{"compound": "SrCa3Si2", "space_group": "#26", "method": "r²SCAN", "volume [Å³/atom]": 29.0}
{"compound": "Cr2GeTe6", "space_group": "#162", "method": "r2SCAN+rVV10", "volume [Å³/atom]": 26.3}